compound, symmetry, case, functional, calculated E_gap [eV]
In3Ga2P2Sb3, R3m, +1% uniaxial strain along [0001], HSE06, 0.0